First-principles data

B2 TiZn / DFT-PBEsol / elastic stiffness coefficient c12: 120.8 GPa / elastic stiffness coefficient c44: 109.1 GPa
Li6CdIn5 (P3m1), (0001) plane strained biaxially by -1.6% / MACE-MPA-0 (machine-learned potential) / cell volume per atom: 19 A^3/atom